Calculated properties

PBE0-D3(BJ)//ωB97X-D3(BJ) predicts that the gas-phase ion-pair formation e⁻ + CH2=CHCN → CHCHCN⁺ (rearranged) + H⁻ + e⁻ (parent molecule: acrylonitrile) (remark: not checked against measurements) has a thermodynamic energy threshold E_thr at 0 K of 13.06 eV. ωB97M-V//ωB97X-D3(BJ) gives the gas-phase dissociative ionization e⁻ + SiHF2 → SiF2 + H⁺ + 2 e⁻ (remark: not checked against measurements) a thermodynamic energy threshold E_thr at 0 K of 15.01 eV. PBE0-D3(BJ)//ωB97X-D3(BJ) gives the gas-phase dissociative ionization e⁻ + SiCl3(SH) → SiCl3⁺ + SH + 2 e⁻ (remark: not checked against measurements) a thermodynamic energy threshold E_thr at 0 K of 11.66 eV. r²SCAN-D4//ωB97X-D3(BJ) gives the gas-phase dissociative ionization e⁻ + IrOF3 → IrOF2⁺ + F + 2 e⁻ (remark: not checked against measurements) a thermodynamic energy threshold E_thr at 0 K of 13.52 eV. r²SCAN-D4//ωB97X-D3(BJ) predicts that the gas-phase dissociative electron attachment e⁻ + InCpCl2 → InCl2⁻ + Cp (remark: not checked against measurements) has a thermodynamic energy threshold E_thr at 0 K of -1.15 eV. CCSD(T)//ωB97X-D3(BJ) gives dissociative electron capture by gaseous LaO(OH) to give La(OH) + O⁻ (remark: not checked against measurements) a thermodynamic energy threshold E_thr at 0 K of 5.74 eV. ωB97M-V//ωB97X-D3(BJ) predicts that the gas-phase dissociative electron attachment e⁻ + TaCl4(O2CH) → TaCl3(O2CH) + Cl⁻ (remark: not checked against measurements) has a thermodynamic energy threshold E_thr at 0 K of 0.16 eV. ωB97M-V//ωB97X-D3(BJ) gives the gas-phase dissociative electron attachment e⁻ + iPr-fmd → (CH3)2CHNCH + NiPr⁻ (parent molecule: the neutral radical of the N,N'-diisopropylformamidinato ligand) (remark: not checked against measurements) a thermodynamic energy threshold E_thr at 0 K of 3.40 eV. r²SCAN-D4//ωB97X-D3(BJ) gives the O-loss channel forming MoOCl(OH)⁻ in DEA to gaseous MoO2Cl(OH) (remark: not checked against measurements) a thermodynamic energy threshold E_thr at 0 K of 5.12 eV. ωB97M-V//ωB97X-D3(BJ) gives the gas-phase dissociative electron attachment e⁻ + Ir(C5Me5)(C2H4) → Ir(C2H4) + C5Me5⁻ (remark: not checked against measurements) a thermodynamic energy threshold E_thr at 0 K of 2.77 eV. B2GP-PLYP-D3(BJ)//ωB97X-D3(BJ) predicts that the gas-phase dissociative electron attachment e⁻ + Al(allyl)Me2 → AlMe2 + allyl⁻ (remark: not checked against measurements) has a thermodynamic energy threshold E_thr at 0 K of 2.42 eV. PBE0-D3(BJ)//ωB97X-D3(BJ) gives the gas-phase dissociative electron attachment e⁻ + Si(SiMe3)Cl3 → SiCl3 + SiMe3⁻ (remark: not checked against measurements) a thermodynamic energy threshold E_thr at 0 K of 2.76 eV. r²SCAN-D4//ωB97X-D3(BJ) predicts that the ionizing electron–Ru(CO)4(PF3) collision producing Ru(CO)4 + PF3⁺ + 2e in the gas phase (remark: not checked against measurements) has a thermodynamic energy threshold E_thr at 0 K of 12.53 eV. B2GP-PLYP-D3(BJ)//ωB97X-D3(BJ) gives dissociative electron capture by gaseous C2N2 to give CN⁻ and CN (parent molecule: cyanogen) (remark: not checked against measurements) a thermodynamic energy threshold E_thr at 0 K of 2.27 eV. B2GP-PLYP-D3(BJ)//ωB97X-D3(BJ) predicts that the gas-phase dissociative ionization e⁻ + ScF3 → ScF2 + F⁺ + 2 e⁻ (remark: not checked against measurements) has a thermodynamic energy threshold E_thr at 0 K of 24.16 eV. r²SCAN-D4//ωB97X-D3(BJ) gives the gas-phase dissociative ionization e⁻ + GeMe3Et → GeMe3 + C2H5⁺ + 2 e⁻ (remark: not checked against measurements) a thermodynamic energy threshold E_thr at 0 K of 11.26 eV. CCSD(T)//ωB97X-D3(BJ) gives the gas-phase ion-pair formation e⁻ + MeCN → CMe⁻ + N⁺ + e⁻ (parent molecule: acetonitrile) (remark: not checked against measurements) a thermodynamic energy threshold E_thr at 0 K of 23.13 eV. r²SCAN-D4//ωB97X-D3(BJ) gives the gas-phase dissociative electron attachment e⁻ + ZnCl(Me-amd) → Zn(Me-amd)⁻ (rearranged) + Cl (Me-amd: N,N'-dimethylacetamidinato) (remark: not checked against measurements) a thermodynamic energy threshold E_thr at 0 K of 3.35 eV. B2GP-PLYP-D3(BJ)//ωB97X-D3(BJ) predicts that the electron-induced dipolar dissociation of gaseous WSCl into Cl⁻ and WS⁺ (remark: not checked against measurements; spin-contaminated) has a thermodynamic energy threshold E_thr at 0 K of 8.70 eV. ωB97M-V//ωB97X-D3(BJ) gives the gas-phase dissociative ionization e⁻ + ReF6 → ReF5 + F⁺ + 2 e⁻ (remark: not checked against measurements) a thermodynamic energy threshold E_thr at 0 K of 21.26 eV. r²SCAN-D4//ωB97X-D3(BJ) gives the gas-phase dissociative electron attachment e⁻ + Ru(EtCp)Me(CO)2 → Ru(EtCp)(CO)2 + CH3⁻ (remark: not checked against measurements) a thermodynamic energy threshold E_thr at 0 K of 2.28 eV. PBE0-D3(BJ)//ωB97X-D3(BJ) predicts that the gas-phase ion-pair formation e⁻ + BMe(NMe3) → B(NMe3)⁺ + CH3⁻ + e⁻ (remark: not checked against measurements) has a thermodynamic energy threshold E_thr at 0 K of 8.88 eV. B2GP-PLYP-D3(BJ)//ωB97X-D3(BJ) gives the gas-phase dissociative ionization e⁻ + HfCp(OH) → Hf(OH) + Cp⁺ + 2 e⁻ (remark: not checked against measurements) a thermodynamic energy threshold E_thr at 0 K of 12.61 eV. r²SCAN-D4//ωB97X-D3(BJ) predicts that dissociative electron capture by gaseous AlH(AsH3) to give Al(AsH3) + H⁻ (remark: not checked against measurements; the neutral has a lower form) has a thermodynamic energy threshold E_thr at 0 K of 2.16 eV.